DFT results

Calculations on Mg3Cd2ZnTe6 (space group No. 115) (uniaxially strained by +1.5% along [001], zero transverse strain) with PBEsol yield a strain energy Es of 1.005 meV per atom and a tension-positive uniaxial stress of 0.775 GPa.

Calculations on Cu3AsS4 (space group No. 215) (uniaxially strained by +3% along [001], zero transverse strain) with r2SCAN (remark: doubtful) yield a strain energy Es of 4.938 meV per atom.

Calculations on Ta2MnPd9 (space group I4/mmm) (+2.4% uniaxial strain along [100], other dimensions held) with MACE-MPA-0 (machine-learned potential) (remark: not the ground state) yield a strain energy Es of 8.579 meV per atom and a tension-positive uniaxial stress of 7.037 GPa.

With EAM (force field), we obtain for Ta3W3Mo2 (space group No. 71) (uniaxial [001] strain of -1.2%) a strain energy Es of 2.168 meV per atom and a tension-positive uniaxial stress of -3.491 GPa.

Calculations on BeZnSeTe (space group No. 25) ((010) biaxial strain, ε = -3%) with r²SCAN+D3(BJ) yield a strain energy Es of 18.28 meV per atom and an average in-plane stress (tensile positive) of -4.274 GPa.

With SCAN, we obtain for Ba3In2O6 (space group No. 139) ((001) biaxial strain, ε = -1.6%) a strain energy Es of 7.255 meV per atom and an average in-plane stress (tensile positive) of -3.855 GPa.

With CHGNet 0.3.0 (machine-learned potential), we obtain for MgHf4TiNi6 (space group No. 44) ((001) biaxial strain, ε = +1%) a strain energy Es of 0.948 meV per atom and an average in-plane stress (tensile positive) of 0.845 GPa.

With rev-vdW-DF2, we obtain for HfZrSeO5 (space group No. 6) (uniaxial [010] strain of -1.5%) a strain energy Es of 2.712 meV per atom and a tension-positive uniaxial stress of -4.215 GPa.

With PET-OMAD-S (machine-learned potential), we obtain for Pd2Si (space group P-62m) (-3% biaxial strain in the (11-20) plane, other dimensions held) a strain energy Es of 34.21 meV per atom and an average in-plane stress (tensile positive) of -14.40 GPa.

Calculations on NpAl3 (space group No. 221) (uniaxial [110] strain of +3%) with SevenNet-0 (machine-learned potential) (remark: not the ground state) yield a strain energy Es of 3.085 meV per atom and a tension-positive uniaxial stress of 1.645 GPa.

With PET-OMat-S (machine-learned potential), we obtain for Nb2TaSiGe5 (space group No. 5) ((001)-plane biaxial strain: +2.4%, cell clamped out of plane) a strain energy Es of 17.28 meV per atom and an average in-plane stress (tensile positive) of 6.749 GPa.

With PET-OMAD-S (machine-learned potential), we obtain for La2Pd3CuGa4 (space group No. 115) (uniaxially strained by -2.4% along [100], zero transverse strain) a strain energy Es of 3.828 meV per atom and a tension-positive uniaxial stress of -2.765 GPa.

Calculations on As2S3 (space group P-1) (+0.5% uniaxial strain along [010]) with PET-MAD-S 1.6+D3(BJ) (machine-learned potential) yield a strain energy Es of 0.073 meV per atom and a tension-positive uniaxial stress of 0.122 GPa.

With PET-OMAD-S (machine-learned potential), we obtain for ordered TlBr0.8I0.2 (space group No. 12) ((001) biaxial strain, ε = -1.5%) a strain energy Es of 1.007 meV per atom and an average in-plane stress (tensile positive) of -0.297 GPa.

Calculations on C9H5N (space group No. 2) ((001) biaxial strain, ε = +1.5%) with rVV10 yield a strain energy Es of 0.261 meV per atom and an average in-plane stress (tensile positive) of 0.253 GPa.

Calculations on MgZn2InGaO6 (space group No. 6) ((001) biaxial strain, ε = +1.5%) with PET-OMat-S (machine-learned potential) yield a strain energy Es of 4.471 meV per atom and an average in-plane stress (tensile positive) of 3.782 GPa.